DFT results

According to r2SCAN, Co2Pt3Si10 [I4/mmm] (at 1.5 GPa) has a density of states within about 0.4 eV of the Fermi energy of 0.160 states/eV per atom.